At the HSE06 level, cubic ReO3 in Pm-3m shows an average DOS within approximately ±0.4 eV of the Fermi level of 0.178 states/eV per atom. According to SevenNet-0+D3(BJ) (machine-learned potential), a 2D sheet of ordered GaSe0.5S0.5 in R3m, rhombohedral (3L) has a cleavage energy of 0.30 J/m². At the HSE12 level, the (10-10) surface plane of Cu5Rh in R32, rhombohedral (6.4-Å-thick slab) (remark: doubtful: it includes the strain energy of another functional's geometry) shows a surface energy σ of 1.66 J/m². At the HSE06 level, the (110) surface plane of Ru3Nb2Ti in P4/mmm, tetragonal (6.4-Å-thick slab) (remark: doubtful: it includes the strain energy of another functional's geometry) shows a surface energy σ of 2.49 J/m². At the HSE06 level, the (11-20) surface plane of SnPbMgSe3 in P3m1, trigonal (8.3-Å-thick slab) shows an electron affinity χ of 3.23 eV. According to SevenNet-l3i5+D3(BJ) (machine-learned potential), Pb(Cu) in CuH6N2Br in C2/c, monoclinic (substituted fraction x = 1/4) has a substitutional energy of -0.07 eV. At the rMS-RPBEl level, Ge(In) in InRu3Y4 in P4/mmm, tetragonal (substituted fraction x = 1/4) shows an average DOS within approximately ±0.4 eV of the Fermi level of 0.551 states/eV per atom. According to LDA, TaNi2AlGe2 in I4mm (remark: doubtful: it includes the strain energy of another functional's geometry) has a formation enthalpy of -0.25 eV per atom. At the HSE06 level, Ir(Si) in beta-cristobalite silicon(IV) oxide in I-42d, tetragonal (25% Ir-doped) shows a computed widest band gap in the vicinity of the Fermi level of 2.192 eV, a computed energy gap between occupied and unoccupied states of 2.192 eV, a total spin magnetic moment of the cell of 1 μB and a largest single-site spin moment (m_max) of 0.507 μB. When undoped SiO2 (phase not stated) is measured, the band gap is 9.0 eV (indirect). According to PBEsol, the (10-10) surface plane of Al2Ir3Mn in P-3m1, trigonal (3.7-Å-thick slab) has an electron work function of 4.71 eV. According to vdW-DF2, Tl(Sn) in Sn2La5O12 in C2/m, monoclinic (substituted fraction x = 1/4) has an average DOS within approximately ±0.4 eV of the Fermi level of 0.955 states/eV per atom. At the vdW-DF-C09 level, Ta2Nb2SeS11 in Pm shows a computed band gap E_g of 0.00 eV. According to r²SCAN, the (010) surface of ScNbP in Pnma (7.1 Å film) has an average DOS within approximately ±0.2 eV of the Fermi level of 0.761 states/eV per atom. According to vdW-DF-C09, Hf(V) in scandium orthovanadate in Cmcm, orthorhombic (substituted fraction x = 1/6) has a total spin magnetic moment of the cell of 1 μB and a largest single-site spin moment (m_max) of 0.274 μB. At the PBEsol level, ordered KAlSe1.5S0.5 in P1, triclinic shows a formation enthalpy of -1.15 eV per atom. At the HSEsol level, potassium cuprate(III) in Cmcm, orthorhombic shows a computed smallest direct gap of 3.349 eV. According to TASK, a thin film exposing the (010) face of indium monobismuthide (film thickness ~8 Å, plane indexed on the ordered lattice, Tl replacing the outermost In atoms) has a computed band gap E_g of 0.00 eV. At the DSH level, ordered Ga0.25Al0.75P0.75As0.25 in Amm2, orthorhombic shows a computed widest band gap in the vicinity of the Fermi level of 2.086 eV and a computed energy gap between occupied and unoccupied states of 2.086 eV. At the r²SCAN level, V(Ti)^× in In3RhIrTi3 in P-6, hexagonal (relative to the pure elements, supercell of 24 atoms) shows a formation energy of 2.57 eV. According to rev-vdW-DF2, S(Se) in Y4AsP2Se in P2/m, monoclinic (substituted fraction x = 1/4) (remark: doubtful: it includes the strain energy of another functional's geometry) has a substitutional energy of -0.61 eV. According to EAM (force field), PdCo3Fe4 in I41/amd, tetragonal has a polycrystalline shear modulus in the Voigt-Reuss-Hill approximation of 65.09 GPa, a Young's modulus E in the Hill approximation of 174.8 GPa, a C11 of 217.7 GPa, a C12 of 165.9 GPa, a C13 of 169.4 GPa and a C33 of 226.9 GPa. According to GAM, the (001) surface plane of Cu6Pd5Fe in Immm, orthorhombic (5.7-Å-thick slab) (remark: doubtful: it includes the strain energy of another functional's geometry) has a surface energy σ of 1.21 J/m². At the PBEsol level, CuRh8 in I4/mmm, tetragonal shows a bulk modulus of 276 GPa. According to HSE06, SnAuAgBaSe4 in C2, monoclinic has a computed band gap E_g of 1.28 eV.